Simulation summary

DD-PBE0 gives interstitial F in amorphous In-Ga-Zn oxide (In:Ga:Zn = 4:2:3) (at a site where it rests at charge -1 as a fluoride ion, with F bonded to In at 2.25 Å, In at 2.31 Å, In at 2.47 Å, Fermi level at the conduction band minimum, against ½F2) (remark: a learned potential made the glass; not checked against measurements; one site in one model) a defect formation energy, q = -1 of -3.54 eV. r2SCAN+rVV10 predicts that Hf(OtBu)4 adsorbed on bare Mo(110) (not dissociated, surface concentration 0.65E14 cm-2) (remark: this method missed its lab check) has a binding energy to the surface (negative if bound) of -3.23 eV. r2SCAN gives substitutional Ti on Si sites at the Σ11 (113)[1-10] symmetric tilt grain boundary of fluorite-type CoSi2 (0.94 nm² per solute atom) (remark: not checked against measurements; the host has moments that may be an artifact; the fracture surfaces are metastable) a free-surface minus interface segregation energy per solute atom (Rice-Wang, negative = embrittling), with the solute at its as-cleaved surface site of 0.20 eV, a change in ideal work of separation per area, solute remaining where cleavage leaves it of 0.03 J/m2 and an E_seg^FS (substitutional in bulk CoSi2 → as-cleaved surface site, negative = bound) of -0.41 eV. RPBE predicts that diffusion of the Sc self-interstitial along the Σ5 (210)[001] symmetric tilt grain boundary in L12 Al3Sc (remark: not checked against measurements; the defect's lowest form includes an antisite, and might come apart) has a point-defect segregation energy from bulk Al3Sc (negative if exothermic) of -3.30 eV. a mean-field microkinetic model on r2SCAN+rVV10//rev-vdW-DF2 (worse than guessing on published processes) predicts that thermal atomic layer deposition of ruthenium on Ru(10-15) from ruthenium acetylacetonate (Ru(acac)3) and O3 (doses: 10 Pa for 2 s then 100 Pa for 10 s, with 5 s purges, acac: acetylacetonate) (remark: this model missed its lab check; every site acts as a step edge in the model; the precursor already loosens a ligand as it lands; the model has no sink for the precursor's carbon, so any that stays limits growth; saturation is unsure, as dense layers rebuild the surface; self-limited growth) has a net per-cycle Ru growth at 200 °C of 1.4 atoms/nm², a net per-cycle Ru growth at 300 °C of 2.8 atoms/nm² and a net per-cycle Ru growth at 400 °C of 2.8 atoms/nm². transition-state theory on HSE06-D3(BJ)//r2SCAN+rVV10 gives tricarbonyl(trimethylenemethane)ruthenium adsorbed on a full inhibitor layer of butyltrihydroxysilane (bound by Si(nBu)(OH)3 → SiC4H11O3* + H*; 2.8 per nm²) on SiOCH, modeled as methylated amorphous SiO2 with 2.8 Si-CH3 and 1.4 OH per nm² (1.45 nm² periodic slab, gas held at 10 Pa) (remark: not checked against measurements; one patch of a glass that a learned potential made; the slab may have a lower form; with estimated vibrations) a log10 of the equilibrium site occupancy (fraction of sites) by the intact molecule at 250 °C, neglecting reactions of -8.8. harmonic transition-state theory on optB88-vdW//rev-vdW-DF2 gives SiCl2(ads) → SiCl(ads) + Cl(ads) on Ni-terminated δ-Ni2Si(100) (axes b < a < c) (remark: the same calculation in rev-vdW-DF2 missed its lab check on barriers) a log10(k_1/s⁻¹), forward step, T = 200 °C of 11.8, a log10(k_1/s⁻¹), forward step, T = 300 °C of 11.9, a log10(k_1/s⁻¹), forward step, T = 400 °C of 12.0, a log₁₀(k_−1/s⁻¹), reverse step, per site with θ = 1 for each reacting adsorbate, T = 300 °C of 10.2 and a reactive sticking coefficient at 300 °C (log10) of 0.0. PBEsol predicts that AuAl2 [Fm-3m] (fluorite-type structure, in tension along [100], other stresses relaxed) (remark: not checked against measurements; in r2SCAN an instability sets in before the peak) has an engineering strain corresponding to the ideal tensile strength of 35 %.